DFT results

When SnMoS5 (tin molybdenum sulfide) (Pmn2_1) is calculated with DFT-PBEsol (remark: doubtful), the mean distance from the Sn site to its 6 nearest neighbours is 2.874 Å.

When Sr2HfSnN4 (strontium hafnium tin nitride) (C2/m) is calculated with DFT-PBEsol, the mean distance from the Sn site to its 6 nearest neighbours is 2.301 Å.